Simulation summary

1. ordered In0.5Ga0.5Bi (P-4m2), (001) face, d_slab = 19.1 Å: DFT (PBEsol) work function 4.4 eV
2. Pb2SSe (R-3m), (11-20) surface, 6.4 Å film: WC work function 4.2 eV
3. ZnMgAsCl (P3m1), two-dimensional crystal, 1-layer-thick film: DFT-LDA (remark: doubtful) work function 3.4 eV
4. ZnLi (Pm-3m), (110) face, d_slab = 10.7 Å: PBE+D3(BJ) work function 3.5 eV
5. MnRh (Pm-3m), (110) surface, 6.3 Å film: DFT (PBEsol) work function 4.7 eV
6. Co3CrO8 (R-3m), two-dimensional crystal, 2L: PBE+D3(BJ) work function 7.6 eV
7. Hf2CN (P-3m1), (10-10) surface, 10.9 Å film: DFT (PBEsol) work function 3.4 eV
8. AuYGe (P63mc), (11-20) face, d_slab = 6.7 Å: DFT (PBE) work function 4.2 eV
9. AlGaNP (R3m), (11-20) face, d_slab = 5.1 Å: DFT (PBEsol) work function 4.6 eV
10. Sn2TiS3Se3, two-dimensional crystal: rev-vdW-DF2 (remark: doubtful) work function 6.0 eV
11. WNbTe4 (Cm), two-dimensional crystal, 3L: r2SCAN meta-GGA work function 5.0 eV
12. ordered Ga0.6Al0.4As0.6Sb0.4 (I-4m2), (100) face, d_slab = 6.3 Å: DFT (PBE) work function 4.8 eV